Simulation summary

[r2SCAN+rVV10 with HSE06 band edges] GaAl3Sb4 in P-43m, interstitial Sb, in the growth that favours it most: formation energy with Fermi level in mid gap = 3.18 eV
[r2SCAN+U+rVV10] NiBrCl in Pmn21: layer net moment = 2 μB per formula unit, layer thickness between outermost nuclei = 2.91 Å, layer strain when freed = 0.0 %, layer spacing in the crystal = 5.97 Å, shortest contact between layers = 3.77 Å
[r2SCAN with HSE06 band edges] CsTaB2O6 in Pmn21, Cs vacancy (remark: further charges may be stable): transition level above valence band (0/-1) = 1.31 eV, transition level below conduction band (0/-1) = 3.63 eV
[r2SCAN] Ti₂AlN(10-14) surface in R-3m, no. 166, terminated by Ti over AlN: tensile surface stress averaged over directions = 2.6 N/m
[r2SCAN with HSE06 band edges] K₃Cd₂SbO₆ in C2/m, no. 12, potassium vacancy (V_{K}), 4g position, fractional coordinates 0, 0.32, 0, growth environment where the defect forms most readily (remark: further charges may be stable): formation energy with Fermi level at valence band top (charge +1) = 1.24 eV, formation energy with Fermi level at valence band top (charge 0) = 1.10 eV, formation energy with Fermi level at valence band top (charge -1) = 1.96 eV
[r2SCAN] EuHg(111) surface in Pm-3m, no. 221, terminated by half a layer of Hg over Eu: outer atoms move out from slab middle (Hg) = -0.31 Å
[r2SCAN with HSE06 band edges] GeTa₂O₆ in Cc, no. 9, germanium vacancy (V_{Ge}), in the growth limit that most favours this defect: formation energy with Fermi level in mid gap = 1.02 eV
[r2SCAN] TaMo₅(100) surface in C2/m, no. 12, terminated by 2 Mo over TaMo: outer atoms move out from slab middle (Mo) = -0.11 Å
[r2SCAN+rVV10 with HSE06 band edges] Ba₂HfSe₂S₂ in I4/mmm, no. 139, sulfur vacancy (V_{S}) (remark: further charges may be stable): transition level above valence band (+2/+1) = 1.38 eV, transition level below conduction band (+2/+1) = 0.02 eV, transition level above valence band (+1/0) = 1.40 eV, transition level below conduction band (+1/0) = 0.01 eV
[r2SCAN+rVV10] CuSeO₃ in C2/m, no. 12: exfoliation energy = 22.8 meV/Å², exfoliation energy = 52 meV/atom, layer ionisation energy = 5.76 eV, layer electron affinity = 4.31 eV
[r2SCAN] CoPdP in P4/nmm, (101) surface, ending in Pd over Co: outer atoms move out from slab middle (Pd) = -0.36 Å
[r2SCAN] RuSi₀.₃₇₅Ge₀.₆₂₅ in P2₁3, no. 198, substitutionally disordered alloy: mixing energy = 10.9 meV/atom, interaction parameter = 0.093 eV per shared site, density = 9.43 g/cm³, volume above Vegard's law = 0.1 %